4H-SiC, palladium atom occupying a silicon lattice site (Pd(Si)), 4H polytype, charge 0, spin 1, on the hexagonal site of Si, about Cs symmetry, nucleus: Pd with 4 C at 2.03 to 2.10 Å, part of the defect and with the most spin by DD-PBE0 on HSE06 geometries (remark: transition-metal guests' couplings missed their lab check; the ground state is unsure; the orbital term is left out, and may be large) -> axial term (A∥ − a)/2 of the hyperfine interaction with the palladium-105 nucleus 13.2 MHz
4-atom bismuth nucleus on the clean TaC(100) surface, lowest form found, unreacted with the surface by RPBE (remark: the same calculation in r2SCAN+rVV10 missed its lab check) -> energy gain per atom on clustering of isolated adatoms (positive if clustering is favourable) -0.11 eV, detachment energy of one atom to an isolated adatom -0.16 eV, binding energy per atom relative to free atoms (positive = bound) 2.16 eV, dissociation energy into adsorbed 2-atom and 2-atom clusters 0.16 eV
antipolar orthorhombic (Pbca) HfO2 with Ba on 6.25% of the cation sites and compensating vacancies on 3.12% of the O sites, clamped to the polar phase's (111) plane at +2% biaxial strain, in its own lowest orientation, one quasi-random Hf30Ba2O62 cell by r2SCAN (remark: not checked against measurements) -> min(apc, bpc, cpc) 5.052 Å, pseudocubic lattice parameter bpc, with apc ≤ bpc ≤ cpc 5.170 Å, longest edge of the pseudocubic cell 5.328 Å
amorphous In-Ga oxide (In:Ga = 2:1), O atom (bonded to 2 In and 1 Ga; 3.90 Å from the defect) at an O vacancy holding one H (charge +1; as H on metal; the missing O was bonded to 2 In and 1 Ga; nearest metals Ga at 2.0 Å, In at 2.1 Å, In at 2.2 Å, In at 3.4 Å and In at 3.6 Å) by LAK on r2SCAN geometries (remark: such values missed their lab check; a learned potential made the glass; includes a lasting rearrangement of the glass) -> C_Q (e²qQ/h) of ¹⁷O 3.31 MHz
monoclinic HfO2, calcium–copper defect pair (Ca(Hf)–Cu(i)), in its lowest form at each charge by HSE06 (remark: not checked against measurements) -> trace of the relaxation volume tensor for q = +1, EF at the VBM 12.0 Å^3, relaxation volume of the defect with charge +1, electron chemical potential at the CBM 12.1 Å^3, ∂E^f/∂ε_biax, (001) plane, tensile ε > 0, q = +1, EF = VBM -224 meV/%, strain derivative of the defect formation energy under uniaxial tension along [100], charge state +1, Fermi level at the VBM -121 meV/%
amorphous In-Ga-Zn-O (In:Ga:Zn = 1:1:4), Zn atom (bonded to 4 O and 1 H; to 5 O without the defect; 1.90 Å from the defect) at an O vacancy holding one H (charge +1; as H on metal; the missing O was bonded to 2 In and 2 Zn; nearest metals In at 1.9 Å, Zn at 2.0 Å, Zn at 2.2 Å, In at 3.0 Å and Ga at 3.0 Å) by r2SCAN (remark: such values missed their lab check; a learned potential made the glass) -> ⁶⁷Zn quadrupole coupling constant (C_Q) 6.4 MHz, EFG asymmetry parameter η 0.70
rhombohedral LaAlO3, copper atom occupying an aluminum lattice site (Cu(Al)), net spin 2 μB at charge 0 and 1 μB at charge -1 by HSE06 -> E(0/-1) - E_VBM 1.93 eV, E_CBM - E(0/-1) 3.54 eV
reaction Ir(acac)(CO)2(g) + 27/4 O2(g) → Ir(s) + 7 CO2(g) + 7/2 H2O(g), acac: acetylacetonate by RPBE//rev-vdW-DF2 (remark: this method missed its lab check, putting depositions too far uphill) -> ΔE_rxn (electronic) -28.11 eV, reaction free energy ΔG(T = 200 °C, pi = 1 bar for each gas) -29.51 eV, reaction free energy ΔG(T = 300 °C, pi = 1 bar for each gas) -29.83 eV, reaction free energy ΔG(T = 400 °C, pi = 1 bar for each gas) -30.14 eV
otherwise clean AlN(11-20), reaction H2(g) + Cl* → H* + HCl(g) (exchange with a surface group; the molecule's H atom bonds to the surface group's Cl atom, and the rest of the molecule stays on the surface) at a surface Al atom, a neighbouring N bears H, 1.07 nm² cell by r2SCAN+rVV10 -> zero-point energy correction to the adsorption energy before reaction 0.12 eV, zero-point energy correction to the reaction energy (separated reactants to separated products) 0.07 eV
clean (0001) surface of ruthenium, band of the bend of CH bonded to two C and Ru (mixed with the C-C stretch of CH bonded to two C and Ru; the 5th highest in wavenumber of 7 such; one mode per cell) at the reacting site after the step RuCp2 → Ru(C5H5)* + C5H5*, 1.0 nm² cell by PBEsol (remark: not checked against measurements; the product may have lower forms) -> IR intensity per cell from the dynamic dipole normal to the surface 0.0 km/mol
t-Te, interstitial argon (Ar(i)), with the pure elements as reservoirs by HSE06 (remark: an unsure finite-size correction; a lower state may be missing; not checked against measurements) -> E_form (EF at midgap) 2.71 eV, favoured charge state with the Fermi energy at the middle of the band gap 0.00 e, defect formation energy at the valence band maximum (q = 0) 2.71 eV
Aurivillius-phase SrBi2Ta2O9 (space group #36), tin atom occupying a tantalum lattice site (Sn(Ta)), with the pure elements as reservoirs by HSE06 (remark: a hybrid suits this metal reservoir poorly; not checked against measurements) -> E_form (EF at midgap) 5.76 eV, favoured charge state with the Fermi energy at the middle of the band gap -1 e, defect formation energy at the valence band maximum (q = -1) 7.64 eV
F on O's site in amorphous InGaZnO4 of low density (5.53 g/cm³), at an O site originally bonded to Ga at 1.90 Å, Zn at 2.02 Å, In at 2.11 Å, Zn at 2.12 Å by HSE06 (remark: a learned potential made the glass; not checked against measurements; one site in one model; one of its charges may have a lower form; the ion has left its site, so it's more like an interstitial near a neutral vacancy; it settled at another place or with other bonds; includes a lasting rearrangement of the glass) -> E_CBM - E(+1/-1) -0.51 eV
OH-terminated amorphous SiO2 (4.1 OH nm⁻²), band of the torsion of OH bonded to Si (one mode per cell) at the reacting site before the step O-H* + Si(nPr)(OMe)3 → O-Si(OMe)3* + C3H8, 1.5 nm² cell by rev-vdW-DF2 (remark: not checked against measurements; one small patch, and a learned potential made the glass; less sure, as it couples to atoms that were held) -> IR intensity per cell from the dynamic dipole normal to the surface 18 km/mol
a-InZnO (In:Zn = 2:1), In atom (bonded to 5 O at 2.11 to 2.19 Å), defect-free, quenched sample 8 by LAK on r2SCAN geometries (remark: such values missed their lab check, which had only other elements; a learned potential made the glass; the sign means little, as η is near 1) -> ¹¹⁵In quadrupolar coupling constant C_Q -75 MHz
ZrSSe (Se-Zr-S upward) on ZrSe2, AbC AcB stacked heterobilayer, sites lettered from the bottom, anions in capitals, strained to a common lattice by HSE06 on r2SCAN+rVV10 geometries (remark: not checked against measurements) -> Ev(Γ) vs. top-surface vacuum level -5.984 eV, share of the VBM partial charge density in layer 1 from the bottom 99 %, share of the VBM partial charge density in layer 2 from the bottom 1 %, M-valley conduction band edge Ec relative to the vacuum level on the upper side -4.914 eV, wavefunction weight on layer 1 from the bottom at the conduction band edge Ec 7 %, wavefunction weight on layer 2 from the bottom at the conduction band edge Ec 93 %